| Compound | Space group | Theory | Result |
|---|---|---|---|
| monoclinic Zr-Au-Zn compound Zr$_{3}$Au$_{4}$Zn$_{2}$ | C2/m, monoclinic | DFT (r2SCAN) | N_4d(E$_{F}$) of Zr in states/(eV·Zr atom) 0.56; N_5d(E$_{F}$) of Au in states/(eV·Au atom) 0.058; N_3d(E$_{F}$) of Zn in states/(eV·Zn atom) 0.007 |
| tetragonal Hf-Zr-Pt compound HfZr$_{2}$Pt$_{2}$ | P4/mbm, tetragonal | DFT (r2SCAN) | N_5d(E$_{F}$) of Hf in states/(eV·Hf atom) 1.53; N_4d(E$_{F}$) of Zr in states/(eV·Zr atom) 1.11; N_5d(E$_{F}$) of Pt in states/(eV·Pt atom) 0.27 |
| tetragonal Zr-Nb-In compound Zr$_{4}$NbIn$_{3}$ | I4/mcm, tetragonal | DFT (r2SCAN) | N_4d(E$_{F}$) of Zr in states/(eV·Zr atom) 0.72; N_4d(E$_{F}$) of Nb in states/(eV·Nb atom) 0.76; N_5s(E$_{F}$) of In in states/(eV·In atom) 0.011; N_5p(E$_{F}$) of In in states/(eV·In atom) 0.21 |
| orthorhombic Mn-Ni-Ga compound MnNi$_{6}$Ga$_{5}$ | Cmmm, orthorhombic | DFT (r2SCAN) | N_3d(E$_{F}$) of Mn in states/(eV·Mn atom) 0.30; N_3d(E$_{F}$) of Ni in states/(eV·Ni atom) 0.52; N_4s(E$_{F}$) of Ga in states/(eV·Ga atom) 0.052; N_4p(E$_{F}$) of Ga in states/(eV·Ga atom) 0.25 |
| eta-Nb$_{3}$Fe$_{3}$N | - | DFT (r2SCAN) | N_4d(E$_{F}$) of Nb in states/(eV·Nb atom) 0.63; N_3d(E$_{F}$) of Fe in states/(eV·Fe atom) 0.20; N_2p(E$_{F}$) of N in states/(eV·N atom) 0.060 |
| orthorhombic Nb$_{2}$Cr$_{3}$Si$_{3}$ (niobium chromium silicide) | Amm2, orthorhombic | DFT (r2SCAN) | N_4d(E$_{F}$) of Nb in states/(eV·Nb atom) 0.89; N_3d(E$_{F}$) of Cr in states/(eV·Cr atom) 0.97; N_3p(E$_{F}$) of Si in states/(eV·Si atom) 0.13 |
| hexagonal Mo-Ga compound MoGa$_{5}$ | P6$_{3}$22, hexagonal | DFT (r2SCAN) | N_4d(E$_{F}$) of Mo in states/(eV·Mo atom) 0.42; N_4s(E$_{F}$) of Ga in states/(eV·Ga atom) 0.018; N_4p(E$_{F}$) of Ga in states/(eV·Ga atom) 0.058 |
| hexagonal Yb$_{3}$AuIn$_{3}$Ge$_{2}$ (ytterbium gold indium germanide) | P$\bar{6}$2m, hexagonal | DFT (r2SCAN) | N_5d(E$_{F}$) of Yb in states/(eV·Yb atom) 0.18; N_4f(E$_{F}$) of Yb in states/(eV·Yb atom) 0.54; N_5d(E$_{F}$) of Au in states/(eV·Au atom) 0.084; N_5s(E$_{F}$) of In in states/(eV·In atom) 0.098; N_5p(E$_{F}$) of In in states/(eV·In atom) 0.15; N_4s(E$_{F}$) of Ge in states/(eV·Ge atom) 0.059 |
| rhombohedral Mn$_{2}$NiPtSb$_{2}$ (manganese nickel platinum antimonide) | R3m, rhombohedral | DFT (r2SCAN) | N_3d(E$_{F}$) of Mn in states/(eV·Mn atom) 0.23; N_3d(E$_{F}$) of Ni in states/(eV·Ni atom) 0.25; N_5d(E$_{F}$) of Pt in states/(eV·Pt atom) 0.19; N_5s(E$_{F}$) of Sb in states/(eV·Sb atom) 0.034; N_5p(E$_{F}$) of Sb in states/(eV·Sb atom) 0.32 |
| tetragonal Mn-Ni-Cu compound MnNi$_{2}$Cu | P4/mmm, tetragonal | DFT (r2SCAN) | N_3d(E$_{F}$) of Mn in states/(eV·Mn atom) 0.18; N_3d(E$_{F}$) of Ni in states/(eV·Ni atom) 1.00; N_3d(E$_{F}$) of Cu in states/(eV·Cu atom) 0.31 |
| tetragonal Sc-Pt-Ga compound ScPt$_{6}$Ga | P4/mmm, tetragonal | DFT (r2SCAN) | N_3d(E$_{F}$) of Sc in states/(eV·Sc atom) 0.12; N_5d(E$_{F}$) of Pt in states/(eV·Pt atom) 0.77; N_4s(E$_{F}$) of Ga in states/(eV·Ga atom) 0.032; N_4p(E$_{F}$) of Ga in states/(eV·Ga atom) 0.11 |
| tetragonal La$_{8}$GeAs$_{5}$ | I$\bar{4}$, tetragonal | r²SCAN+rVV10 | N_5d(E$_{F}$) of La in states/(eV·La atom) 1.45; N_4f(E$_{F}$) of La in states/(eV·La atom) 0.15; N_4s(E$_{F}$) of Ge in states/(eV·Ge atom) 0.011; N_4p(E$_{F}$) of Ge in states/(eV·Ge atom) 0.26; N_4s(E$_{F}$) of As in states/(eV·As atom) 0.009; N_4p(E$_{F}$) of As in states/(eV·As atom) 0.15 |
| orthorhombic Cr-Ni compound Cr$_{3}$Ni$_{5}$ | Cmmm, orthorhombic | DFT (r2SCAN) | N_3d(E$_{F}$) of Cr in states/(eV·Cr atom) 0.96; N_3d(E$_{F}$) of Ni in states/(eV·Ni atom) 0.79 |
| hexagonal Y-Hg compound YHg$_{3}$ | P6$_{3}$/mmc, hexagonal | DFT (r2SCAN) | N_4d(E$_{F}$) of Y in states/(eV·Y atom) 1.07; N_5d(E$_{F}$) of Hg in states/(eV·Hg atom) 0.020 |
| ScZrPd2Sn2 | R3m | DFT (r2SCAN) | N_3d(E$_{F}$) of Sc in states/(eV·Sc atom) 0.78; N_4d(E$_{F}$) of Zr in states/(eV·Zr atom) 0.74; N_4d(E$_{F}$) of Pd in states/(eV·Pd atom) 0.12; N_5s(E$_{F}$) of Sn in states/(eV·Sn atom) 0.010; N_5p(E$_{F}$) of Sn in states/(eV·Sn atom) 0.44 |
| hexagonal KMo$_{3}$Te$_{3}$ (potassium molybdenum telluride) | P6$_{3}$/m, hexagonal | r²SCAN+rVV10 | N_4d(E$_{F}$) of Mo in states/(eV·Mo atom) 0.23; N_5s(E$_{F}$) of Te in states/(eV·Te atom) 0.001; N_5p(E$_{F}$) of Te in states/(eV·Te atom) 0.044 |
| Y4CBi2 | I4/mmm | r²SCAN+rVV10 | N_4d(E$_{F}$) of Y in states/(eV·Y atom) 1.16; N_2p(E$_{F}$) of C in states/(eV·C atom) 0.12; N_6s(E$_{F}$) of Bi in states/(eV·Bi atom) 0.013; N_6p(E$_{F}$) of Bi in states/(eV·Bi atom) 0.090 |
| tetragonal Y-Zn-Ga compound YZn$_{6}$Ga$_{2}$ | P4/mmm, tetragonal | DFT (r2SCAN) | N_4d(E$_{F}$) of Y in states/(eV·Y atom) 0.47; N_3d(E$_{F}$) of Zn in states/(eV·Zn atom) 0.007; N_4s(E$_{F}$) of Ga in states/(eV·Ga atom) 0.069; N_4p(E$_{F}$) of Ga in states/(eV·Ga atom) 0.19 |
| tetragonal Sr-Pt-Cu-Ga compound Sr$_{2}$PtCu$_{3}$Ga$_{4}$ | P$\bar{4}$m2, tetragonal | DFT (r2SCAN) | N_4d(E$_{F}$) of Sr in states/(eV·Sr atom) 0.47; N_5d(E$_{F}$) of Pt in states/(eV·Pt atom) 0.33; N_3d(E$_{F}$) of Cu in states/(eV·Cu atom) 0.11; N_4s(E$_{F}$) of Ga in states/(eV·Ga atom) 0.049; N_4p(E$_{F}$) of Ga in states/(eV·Ga atom) 0.55 |
| cubic Hf-Rh-Pd-Zn compound HfRhPdZn | F$\bar{4}$3m, cubic | DFT (r2SCAN) | N_5d(E$_{F}$) of Hf in states/(eV·Hf atom) 0.71; N_4d(E$_{F}$) of Rh in states/(eV·Rh atom) 0.50; N_4d(E$_{F}$) of Pd in states/(eV·Pd atom) 0.31; N_3d(E$_{F}$) of Zn in states/(eV·Zn atom) 0.009 |
| tetragonal Ca-Ag-Au-Zn compound Ca$_{2}$AgAu$_{4}$Zn$_{3}$ | P$\bar{4}$m2, tetragonal | DFT (r2SCAN) | N_3d(E$_{F}$) of Ca in states/(eV·Ca atom) 0.40; N_4d(E$_{F}$) of Ag in states/(eV·Ag atom) 0.036; N_5d(E$_{F}$) of Au in states/(eV·Au atom) 0.064; N_3d(E$_{F}$) of Zn in states/(eV·Zn atom) 0.006 |
| tetragonal Mg-Pd-Ga compound Mg$_{5}$Pd$_{4}$Ga | P4/mmm, tetragonal | DFT (r2SCAN) | N_4d(E$_{F}$) of Pd in states/(eV·Pd atom) 0.16; N_4s(E$_{F}$) of Ga in states/(eV·Ga atom) 0.12; N_4p(E$_{F}$) of Ga in states/(eV·Ga atom) 0.45 |
| monoclinic NaCeCuCl$_{6}$ (sodium cerium copper chloride) | C2/c, monoclinic | r²SCAN+rVV10 | N_5d(E$_{F}$) of Ce in states/(eV·Ce atom) 0.037; N_4f(E$_{F}$) of Ce in states/(eV·Ce atom) 4.96; N_3d(E$_{F}$) of Cu in states/(eV·Cu atom) 2.65; N_3p(E$_{F}$) of Cl in states/(eV·Cl atom) 0.23 |
| monoclinic Zr-Co-Rh compound Zr$_{4}$CoRh$_{3}$ | Pm, monoclinic | DFT (r2SCAN) | N_4d(E$_{F}$) of Zr in states/(eV·Zr atom) 0.57; N_3d(E$_{F}$) of Co in states/(eV·Co atom) 0.37; N_4d(E$_{F}$) of Rh in states/(eV·Rh atom) 0.17 |